Calculated properties

DFT-HSE06 predicts that RuGa₂ in Fddd (under 1.5 GPa) (remark: without LO-TO splitting) has an ω_max(Γ) of 300 1/cm.

rVV10 predicts that Nb₂S in P4/nmm (+2% [110] uniaxial strain) has a lowest zone-centre optic mode frequency (negative when imaginary) of 60.56 1/cm.